- monoclinic cobalt phosphoselenide (CoPSe) [P2$_1$/c, no. 14], (100) plane strained biaxially by +2.4%: HSEsol computed energy band gap 0.74 eV
- orthorhombic MoTa$_2$O$_8$ [Cmm2, no. 35], external pressure of 15 GPa: GLLB-SC (remark: doubtful) electron effective mass 0.68 m0
- tetragonal Ag$_3$PtSc$_4$ [P4/mmm, no. 123]: rev-vdW-DF2 electronic density of states near the Fermi level (within about 0.2 eV) 0.823 states/eV per atom
- orthorhombic TaTi$_3$C$_3$ [Cmcm, no. 63], (010) plane strained biaxially by -0.8%: DFT-PBEsol computed energy band gap 0.00 eV
- hexagonal Pt$_4$UB [P6/mmm, no. 191]: DFT-r2SCAN volume per atom 16.3 Å3/atom
- trigonal Ga$_8$TeSe$_4$S$_3$ [P3m1, no. 156]: PET-OMAD-S+D3(BJ) (machine-learned potential) lowest optical phonon frequency at Γ (imaginary shown as negative) 14.02 cm^-1
- trigonal NiCo$_2$Nb$_3$Si$_3$ [P3m1, no. 156], uniaxial strain ε = +2% along [0001]: SCAN volume per atom 15.2 Å3/atom
- triclinic Sn$_3$Mg$_4$GeP$_8$ [P1, no. 1]: DFT-HSE06 computed energy band gap 2.17 eV
- rhombohedral Sc$_3$LuO$_6$ [R$\bar{3}$, no. 148]: DFT-PBEsol computed energy band gap 3.97 eV
- rhombohedral Na$_5$H$_4$F [R$\bar{3}$m, no. 166]: DFT-PBEsol volume per atom 13.4 Å3/atom
- Mg2Lu2O5 [P63/mmc]: DFT-r2SCAN volume per atom 13.6 Å3/atom
- hexagonal PbAu [P6$_3$/mmc, no. 194]: PET-OMat-S (machine-learned potential) lowest optical phonon frequency at Γ (imaginary shown as negative) 32.40 cm^-1
- orthorhombic Ru$_4$AgNi$_2$ [Imm2, no. 44]: DFT-r2SCAN (remark: doubtful: it includes the strain energy of another functional's geometry) formation enthalpy 0.23 eV per atom
- tetragonal MoTa$_5$Si$_2$ [P$\bar{4}$m2, no. 115]: mBEEF formation enthalpy -0.28 eV per atom
- monoclinic C$_4$Cl$_6$ [C2/m, no. 12], external pressure of 6 GPa: r²SCAN+D3(BJ) directional harmonic mean hole mass ⟨1/m$_h$*⟩⁻¹ 1.094 m0
- tetragonal AlCoRhMn [P$\bar{4}$2m, no. 111]: DFT-r2SCAN formation enthalpy -0.57 eV per atom
- trigonal Mg$_3$Pt$_2$ [P$\bar{3}$m1, no. 164]: vdW-DF2 single-crystal elastic constant C33 121.2 GPa, single-crystal elastic constant C44 32.46 GPa, isotropic Poisson ratio (VRH) 0.315, v$_L$ (polycrystal) 3.885 km/s, isotropic aggregate V$_S$ 2.019 km/s, Debye temperature derived from elastic moduli 248.4 K
- wurtzite AlN [P63mc], +4.5% shear strain between [1-100] and [11-20]: PBEsol+D3(BJ) (remark: doubtful: the result may have an error that comes from the set-up or the analysis) directional harmonic mean hole mass ⟨1/m$_h$*⟩⁻¹ 0.712 m0
- rhombohedral MnIn$_3$Mg$_2$S$_8$ [R$\bar{3}$m, no. 166], external pressure of 1 GPa: HLE17 computed energy band gap 0.00 eV
- Li5HF4 [R-3m], +4.5% biaxial strain in the (0001) plane, other dimensions held: DFT-HSE06 computed energy band gap 6.32 eV
- monoclinic PbSnCaSrTe$_4$ [P2/m, no. 10]: PET-MAD-S 1.6 (machine-learned potential) bulk modulus K 38 GPa
- monoclinic ordered Sn$_{0.5}$Ge$_{0.5}$C$_2$ [Cm, no. 8]: DFT-r2SCAN volume per atom 12.0 Å3/atom
- rhombohedral HfGdN$_2$ [R$\bar{3}$m, no. 166]: DFT-PBEsol mass density 11.77 g/cm³, average nearest-neighbor distance ⟨d$_{NN}$⟩ 2.297 Å, a 3.281 Å, lattice parameter c 16.50 Å, ⟨d⟩ from the Gd site to its 6 NNs 2.440 Å
- rhombohedral Pb$_2$Ir$_3$Co$_3$Ca$_4$ [R$\bar{3}$m, no. 166], (0001) plane strained biaxially by +2%: SevenNet-0 (machine-learned potential) volume per atom 19.7 Å3/atom